compound  symmetry  theory  bulk modulus [GPa]
VCo2NiSi5  P3m1  SevenNet-0 (machine-learned potential)  190
Rb2KOCl  Cmcm  PBEsol  19
LaSc3O6  R3  PBEsol  159
WMo3P6As2  Cm  PBEsol  186
MgTiNi  P4/nmm  EAM (force field)  70
Zr3Au2Zn4  C2/m  PBEsol  128
LiSrBi  P4/nmm  HSE06  32
SrInP  P4/nmm  PET-MAD-S 1.6 (machine-learned potential)  38
Zr3AuC  Cmcm  PBEsol  154
Sr2TiO3F2  P4/nmm  SevenNet-l3i5 (machine-learned potential)  90
BaCaZn  P4/mmm  PBEsol  20
MnFe2Ga  Immm  PBEsol  158